Within HSE06, Cr2NiAu in P4/mmm (uniaxial strain ∥ [110]: +2.4%, transverse dimensions constant) is found to have a theoretical bandgap of 0.00 eV.
Within GGA-PBEsol, Ga3Al2As5 in I-4m2 (+2% equibiaxial strain in (001), other strain components zero) is found to have an elastic strain energy of 8.364 meV atom⁻¹ and a half-trace of the in-plane stress tensor (compression negative) of 2.929 GPa.
Cu10AlCo in P-62m was studied in r²SCAN, where its average DOS within approximately ±0.4 eV of the Fermi level equals 0.446 states/eV per atom, its spin polarization near EF equals -36.33 % and its highest spin magnetic moment among all atomic sites equals 1.950 μ_B.
Cu2CdSiSSe3 in Cm was studied in LDA, where its CBM effective mass equals 0.08 m0.
Pb2Hg3S4Se in Imm2 was studied in MACE-MPA-0 (machine-learned potential) (remark: without LO-TO splitting), where its ω_max(Γ) equals 225 cm⁻¹.
Within v2-sregTM, CoPd7B4 in Amm2 is found to have an average DOS within approximately ±0.4 eV of the Fermi level of 0.494 states/eV per atom, a spin polarization near EF of -16.09 % and a highest spin magnetic moment among all atomic sites of 0.987 μ_B.
MgSn3N in Pm-3m was studied in GGA-PBEsol, where its formation enthalpy equals 0.34 eV/atom.
Within GGA-PBEsol, AgZnIn2 in R-3m is found to have a formation enthalpy of 0.05 eV/atom.